At the PBE level, TiMoSi$_4$ (titanium molybdenum silicide) (space group Amm2, No. 38) (+1% biaxial strain in the (001) plane) shows a cell volume per atom of 14.4 Å³/atom.
At the SevenNet-0 (machine-learned potential) level, SmZnSi (samarium zinc silicide) (space group P4/nmm, No. 129) (-4.5% uniaxial strain along [100], other dimensions held) shows an energy relative to the unstrained structure of 15.56 meV atom⁻¹ and a σ$_{uniaxial}$ (tensile > 0) of -5.711 GPa.
At the PBEsol level, TlNaCl$_2$ (thallium sodium chloride) (space group P4/mmm, No. 123) shows a ρ of 5.226 g/cm^3, a mean NN distance of 3.088 Å, an a-axis length of 3.584 Å, a c of 7.377 Å and a mean bond length between the Cl site and its 14 nearest neighbours of 3.344 Å.
According to PW91, a sheet of TaTiS2Se2 (remark: doubtful: it includes the strain energy of another functional's geometry) has a formation energy per atom of -1.01 eV per atom.